compound; system; functional; remark; result
B1 MgO in which 1 Mg atoms are replaced by Zr and 2 more by Li, in 16 formula units; clamped single-domain crystal at 0 K, lowest-energy atomic arrangement found, optimized at zero stress, space group Cm, referred to pseudocubic axes a ≤ b ≤ c; r2SCAN+rVV10 with PBEsol's Born charges and ε∞; "not checked against measurements; r2SCAN+rVV10 misses the rise in permittivity seen in real (Be,Mg)O films"; "permittivity between fields of ±1 MV/cm (along b) 11.9; polarization induced by 1 MV/cm (along b) 0.97 μC/cm²; energy density stored at 1 MV/cm (along b) 0.48 J/cm³"
rutile TiO2 with 1 Sc for Ti and 1 interstitial Li in 16 formula units; lowest arrangement found, stress-free, space group P1, the ideal rutile cell's axes a ≤ b, single domain at 0 K and fixed strain; DFT-LDA; "the same calculation in r2SCAN+rVV10 missed its lab check; the rutile cell can't hold a distortion that may lower it; undoped rutile TiO2 comes out much too soft"; "permittivity between fields of ±1 MV/cm (along c) 181; polarization induced by 1 MV/cm (along c, in the stiffer sense) 15.10 μC/cm²; energy density stored at 1 MV/cm (along c, in the stiffer sense) 7.23 J/cm³; polarization induced by 1 MV/cm (along c, in the softer sense) 16.71 μC/cm²; energy density stored at 1 MV/cm (along c, in the softer sense) 8.25 J/cm³"
(La, Sc) co-doped Ruddlesden-Popper Sr₅Ti₄O₁₃ (1 La on Sr sites and 1 Sc on Ti sites per 2 formula units); lowest-energy ordering found, stress-free, P1 symmetry, axes from the undistorted Ruddlesden-Popper structure (a ≤ b), single-domain clamped crystal at 0 K; DFT-LDA; "the same calculation in r2SCAN+rVV10 missed its lab check; the cell is polar, so this may be a frozen ferroelectric's response"; "permittivity between fields of ±1 MV/cm (along a) 124; polarization induced by 1 MV/cm (along a, in the stiffer sense) 9.65 μC/cm²; energy density stored at 1 MV/cm (along a, in the stiffer sense) 4.22 J/cm³; polarization induced by 1 MV/cm (along a, in the softer sense) 12.15 μC/cm²; energy density stored at 1 MV/cm (along a, in the softer sense) 4.82 J/cm³"
perovskite PbTiO3; (110) film at +2% biaxial strain, space group P1, pseudocubic axes a ≤ b, single domain at 0 K and fixed strain; DFT (PBEsol); "the same calculation in r2SCAN+rVV10 missed its lab check; the cell is polar, so this may be a frozen ferroelectric's response"; "permittivity between fields of ±1 MV/cm (normal to the film) 71.9; polarization induced by 1 MV/cm (normal to the film, in the stiffer sense) 5.90 μC/cm²; energy density stored at 1 MV/cm (normal to the film, in the stiffer sense) 2.85 J/cm³"
TiO₂:Y,Cl (rutile, 1 Y_Ti + 1 Cl_O in 16 f.u.); T = 0 K, single domain, strain fixed at the zero-stress geometry, most favorable configuration found, SG Cm, ideal rutile cell axes, a ≤ b; DFT (PBEsol); "the same calculation in r2SCAN+rVV10 missed its lab check; the rutile cell can't hold a distortion that may lower it; the cell is polar, so this may be a frozen ferroelectric's response; undoped rutile TiO2 comes out much too soft"; "permittivity between fields of ±1 MV/cm (along b) 117; polarization induced by 1 MV/cm (along b, in the stiffer sense) 10.06 μC/cm²; energy density stored at 1 MV/cm (along b, in the stiffer sense) 4.32 J/cm³; polarization induced by 1 MV/cm (along b, in the softer sense) 10.51 μC/cm²; energy density stored at 1 MV/cm (along b, in the softer sense) 4.55 J/cm³"
perovskite SrTiO₃ with 2 Sr replaced by Bi and 2 Ti by Sc in a supercell of 8 formula units; one quasirandom cell, stress-free, Cc space group, pseudocubic axes ordered a ≤ b ≤ c, monodomain, 0 K, strain fixed; r2SCAN+rVV10 with PBEsol's Born charges and ε∞; "this method missed its lab check; seems to include a switch that may be irreversible; the cell is polar, so this may be a frozen ferroelectric's response; omits the quantum motion that keeps real SrTiO3 non-polar"; "permittivity between fields of ±1 MV/cm (along a) 226; polarization induced by 1 MV/cm (along a, in the stiffer sense) 7.25 μC/cm²; energy density stored at 1 MV/cm (along a, in the stiffer sense) 3.35 J/cm³; polarization induced by 1 MV/cm (along a, in the softer sense) 32.61 μC/cm²; energy density stored at 1 MV/cm (along a, in the softer sense) 3.62 J/cm³"
rutile cell of 16 TiO₂ formula units in which 1 Sc and 1 P occupy Ti sites; putative ground state (lowest found), stress-free, Fmm2, ideal rutile cell axes a ≤ b, single domain at 0 K, constant-strain (clamped) response; r2SCAN+rVV10 with PBEsol's Born charges and ε∞; "this method missed its lab check; functionals disagree on whether it's polar; the cell is polar, so this may be a frozen ferroelectric's response; undoped rutile TiO2 comes out much too soft"; "permittivity between fields of ±1 MV/cm (along c) 228; polarization induced by 1 MV/cm (along c) 20.14 μC/cm²; energy density stored at 1 MV/cm (along c) 7.96 J/cm³"
Ruddlesden-Popper Sr₅Ti₄O₁₃ with 1 La and 1 Na substituting for Sr per 2 formula units; lowest-energy ordering found, stress-free, P1 symmetry, axes from the undistorted Ruddlesden-Popper structure (a ≤ b), single-domain clamped crystal at 0 K; r2SCAN+rVV10 with PBEsol's Born charges and ε∞; "this method missed its lab check; functionals disagree on whether it's polar; the cell is polar, so this may be a frozen ferroelectric's response"; "permittivity between fields of ±1 MV/cm (along a) 126; polarization induced by 1 MV/cm (along a, in the stiffer sense) 11.04 μC/cm²; energy density stored at 1 MV/cm (along a, in the stiffer sense) 4.74 J/cm³; polarization induced by 1 MV/cm (along a, in the softer sense) 11.13 μC/cm²; energy density stored at 1 MV/cm (along a, in the softer sense) 4.77 J/cm³"
perovskite BaZrO₃ supercell of 8 formula units with 2 Zr replaced by Ta and 1 Ba removed; lowest-energy configuration found, zero stress, SG R-3m, pseudocubic a ≤ b ≤ c, single-domain, 0 K, strain held fixed; r2SCAN+rVV10 with PBEsol's Born charges and ε∞; not checked against measurements; "permittivity between fields of ±1 MV/cm (along c) 52.1; polarization induced by 1 MV/cm (along c) 4.53 μC/cm²; energy density stored at 1 MV/cm (along c) 2.22 J/cm³"
perovskite SrZrO₃ with 1 Zr replaced by Al and 1 O by F in a supercell of 8 formula units; lowest-energy config. found, stress = 0, SG P1, pseudocubic a ≤ b ≤ c, single domain, 0 K, const. strain; r2SCAN+rVV10 with PBEsol's Born charges and ε∞; "not checked against measurements; the cell is polar, so this may be a frozen ferroelectric's response"; "permittivity between fields of ±1 MV/cm (along c) 36.6; polarization induced by 1 MV/cm (along c, in the stiffer sense) 3.15 μC/cm²; energy density stored at 1 MV/cm (along c, in the stiffer sense) 1.57 J/cm³; polarization induced by 1 MV/cm (along c, in the softer sense) 3.16 μC/cm²; energy density stored at 1 MV/cm (along c, in the softer sense) 1.57 J/cm³"
(111)-oriented SrTiO₃/BaZrO₃ perovskite superlattice; 2:2 cation-plane layering, stress-free cell, P1 symmetry, pc axes with a ≤ b ≤ c, single domain at 0 K under fixed strain; DFT (PBEsol); "the same calculation in r2SCAN+rVV10 missed its lab check; functionals disagree on how polar it is; the cell is polar, so this may be a frozen ferroelectric's response; omits the quantum motion that keeps real SrTiO3 non-polar"; "permittivity between fields of ±1 MV/cm (normal to the layers) 145; polarization induced by 1 MV/cm (normal to the layers, in the stiffer sense) 12.10 μC/cm²; energy density stored at 1 MV/cm (normal to the layers, in the stiffer sense) 6.15 J/cm³; polarization induced by 1 MV/cm (normal to the layers, in the softer sense) 13.34 μC/cm²; energy density stored at 1 MV/cm (normal to the layers, in the softer sense) 6.71 J/cm³"
perovskite (BaTiO₃)_8 cell with Zn occupying 1 and Nb occupying 2 of the Ti positions; clamped single-domain crystal at 0 K, lowest-energy atomic arrangement found, optimized at zero stress, space group Cm, referred to pseudocubic axes a ≤ b ≤ c; DFT-LDA; "the same calculation in r2SCAN+rVV10 missed its lab check; the cell is polar, so this may be a frozen ferroelectric's response"; "permittivity between fields of ±1 MV/cm (along c) 87.2; polarization induced by 1 MV/cm (along c, in the stiffer sense) 6.55 μC/cm²; energy density stored at 1 MV/cm (along c, in the stiffer sense) 3.00 J/cm³; polarization induced by 1 MV/cm (along c, in the softer sense) 8.72 μC/cm²; energy density stored at 1 MV/cm (along c, in the softer sense) 4.27 J/cm³"
8-formula-unit perovskite SrHfO₃ cell containing 2 Bi in place of Sr and 1 vacant Sr site; lowest-energy configuration found, zero stress, space group Pm, pseudocubic axes a ≤ b ≤ c, single-domain response at 0 K and constant strain; r2SCAN+rVV10 with PBEsol's Born charges and ε∞; "not checked against measurements; the cell is polar, so this may be a frozen ferroelectric's response"; "permittivity between fields of ±1 MV/cm (along a) 40.5; polarization induced by 1 MV/cm (along a) 3.50 μC/cm²; energy density stored at 1 MV/cm (along a) 1.75 J/cm³"
anatase TiO₂ co-doped with 4 Zn and 8 Ta on Ti sites per 12 formula units; most stable configuration found, cell and ions fully relaxed, P-1 symmetry, ideal anatase axes (a ≤ b), single-domain response at fixed strain, T = 0 K; r2SCAN+rVV10 with PBEsol's Born charges and ε∞; this method missed its lab check; "permittivity between fields of ±1 MV/cm (along b) 25.4; polarization induced by 1 MV/cm (along b) 2.16 μC/cm²; energy density stored at 1 MV/cm (along b) 1.08 J/cm³"
perovskite CaTiO₃ with 2 Ca replaced by Na and 2 Ti by Ta in a supercell of 8 formula units; one quasi-random atomic arrangement, lattice vectors frozen at their stress-free values, symmetry P1, pseudo-cubic axes a, b, c from shortest to longest, one domain at 0 K; r2SCAN+rVV10 with PBEsol's Born charges and ε∞; "this method missed its lab check; the perovskite cell's tilts and polarity may come from its cation order; the cell is polar, so this may be a frozen ferroelectric's response; r2SCAN+rVV10 overestimates undoped CaTiO3's permittivity"; "permittivity between fields of ±1 MV/cm (along a) 119; polarization induced by 1 MV/cm (along a, in the stiffer sense) 8.98 μC/cm²; energy density stored at 1 MV/cm (along a, in the stiffer sense) 3.97 J/cm³"
MgO/BeO superlattice (rock salt, (111) orientation); 4/2 cation-layer stacking, stress-free P21/m structure, apc ≤ bpc ≤ cpc, monodomain, fixed strain, T = 0 K; r2SCAN+rVV10 with PBEsol's Born charges and ε∞; "not checked against measurements; r2SCAN+rVV10 misses the rise in permittivity seen in real (Be,Mg)O films"; "permittivity between fields of ±1 MV/cm (normal to the layers) 8.00; polarization induced by 1 MV/cm (normal to the layers) 0.62 μC/cm²; energy density stored at 1 MV/cm (normal to the layers) 0.31 J/cm³"